CCHC on O-precovered Ir(111) (5.8 O/nm²), lateral cell area: 1.03 nm² by rev-vdW-DF2 => Bader charge on the adsorbate (net) -0.60 e, adsorption-induced work function change -0.42 eV, maximum harmonic vibrational wavenumber of the adsorbate 3076 cm-1
the gas-phase ligand exchange Hf(N(CH3)2)4 + Zn(C2H5)2 → Hf(N(CH3)2)3(C2H5) + Zn(N(CH3)2)(C2H5) by ωB97X-D3(BJ) => ΔrS(298 K, 1 bar) 12.0 J/(mol K), reaction zero-point energy change ΔE_ZPE 0.6 kJ mol⁻¹